crystal & symmetry & theory & result \\
\hline
triclinic PtPO₅H & #2 & DFT-r2SCAN & electron effective mass m_e* at 6° from c 1.1 m₀; electron m* at 15° relative to [11̄0] 3.0 m₀; electron effective mass at 24° from the normal to the ac plane 6.4 m₀ \\
tetragonal Sn₈RhLa₂ & #123 & DFT-r2SCAN & reflectivity for light of wavelength 450 nm 63 %; reflectivity for light of wavelength 550 nm 67 %; reflectivity for light of wavelength 633 nm 67 %; reflectivity for light of wavelength 650 nm 67 % \\